Calculated properties

According to r²SCAN, Ta$_{3}$Ge [I$\bar{4}$] has an elongation of the equilibrium shape of 1.06, a flatness of the equilibrium shape of 1, a share of the equilibrium shape on its main form of face of 28 %, a mean surface energy of the equilibrium shape of 2.46 J/m², a formation energy of a 5 nm particle of 0.019 eV per atom and a sphericity of the equilibrium shape of 0.97.
According to the single-layer tool (HSE06, on r2SCAN+D4's structure), Bi$_{2}$O$_{3}$ (bismuth oxide) [P$\bar{4}$] has a band gap of a free layer in HSE06 of 1.02 eV.
At the PBEsol, at the ground state's structure level, Sr$_{2}$LaAlO$_{5}$ [P2$_{1}$/c] shows an estimated depth of Ce³⁺'s 5d level below the conduction band of 0.59 eV.
At the r2SCAN+rVV10 level, ZrOSe [P2$_{1}$3] shows a shear modulus of 56 GPa and a Young's modulus of 147 GPa.
According to GGA-PBEsol, Co$_{21}$Ge$_{2}$C$_{6}$ [Fm$\bar{3}$m] has a largest atomic moment of 1.64 μB, a magnetisation of 0.71 T, a size of the spin polarisation at Fermi level of 15 % and a lead of parallel spins over the best other order of 25 meV per magnetic atom.
According to r²SCAN, KGd$_{2}$H$_{2}$S$_{2}$ [P6$_{3}$/mmc] has a bulk modulus of 53 GPa.
According to HSE06, GaCr$_{2}$RhO$_{6}$ [C2/c] has a calculated least direct gap of 3.68 eV, a density of 6.29 g/cm³ and an energy above competing phases of 27 meV/atom.
At the r²SCAN level, Th4Ir3 [I-43d] shows a net magnetic moment of 0.00 μB/atom.
At the r2SCAN+rVV10 level, the (100) facet of Rh$_{2}$Si$_{3}$Te$_{3}$ [Pc] (remark: may be polar) shows a surface energy of 0.51 J/m2.
According to r²SCAN, a GaNaTe2(1 1 0) slab [I4/mcm, #140] (against: TiO2) (remark: about 1.6 eV more on a face of like energy) has a semilocal ionisation energy of 4.01 eV and a semilocal electron affinity of 3.45 eV.
According to HSE06, Ho7FeI12 [R-3] (remark: 4f levels left out) has a calculated least direct gap of 0.59 eV.
According to HSEsol, Cu$_{2}$Al$_{2}$Si$_{3}$P$_{4}$Se$_{4}$ [P$\bar{4}$] has a net magnetic moment of 0.00 μB/atom.
According to r²SCAN, Ti$_{3}$Mo$_{2}$Si$_{3}$C [P6$_{3}$/mcm] has a formation energy of -0.76 eV/atom.
At the r²SCAN level, the (0001) facet of SrCu$_{9}$Al$_{4}$ [R$\bar{3}$m] shows a surface energy of 0.95 J/m2.
According to r²SCAN, a neutral N-site vacancy in CrRe$_{3}$N$_{2}$ [Amm2] (N-rich growth conditions) has a formation energy of 1.83 eV.
At the r2SCAN+D4 level, Ge$_{3}$I$_{4}$Br$_{2}$ [P$\bar{3}$m1] shows a density of 4.79 g/cm³ and an energy above competing phases of 14 meV/atom.
At the r²SCAN level, Zr$_{2}$Ta$_{4}$C$_{5}$ [C2/m] shows a bulk modulus of 251 GPa.
According to r2SCAN+rVV10, CsKIn$_{2}$F$_{6}$ [Pc] (gap: HSE06, wavelength: 589, thickness: 500) has a calculated Kane energy of the transition across the least direct gap of 0.00 eV.
When Zn2GeO4 (R-3) is measured, the band gap is 4.68 eV. When Zn2GeO4 (hexagonal, R-3) is measured, the density is 4.82 g/cm³. According to HSEsol, Zn$_{2}$GeO$_{4}$ (zinc germanate) [I$\bar{4}$2d] has a calculated least direct gap of 3.87 eV, a density of 5.36 g/cm³ and an energy above competing phases of 25 meV/atom.
At the r²SCAN level, AgPH$_{2}$S [P2$_{1}$/c] shows a calculated band gap of 2.32 eV.
At the r²SCAN level, the (112) facet of ScFeB$_{2}$ [Pnma] shows a surface energy of 2.65 J/m2.
At the HSE06+D3 level, GaGeSe [R-3m] shows a formation energy of -0.44 eV/atom.
According to r²SCAN, the (0001) surface of HgAs2 [P-3m1] (remark: on (0001), next to Hg) has a barrier to splitting gaseous H2 in r2SCAN of 1.51 eV, an energy of H2's fragments side by side in r2SCAN of 1.13 eV and a transition-state energy for splitting H2 in r2SCAN of 1.51 eV.
At the BEEF-vdW level, Pt4Sn5 [P63/mmc] shows a volume of 22.2 Å³/atom.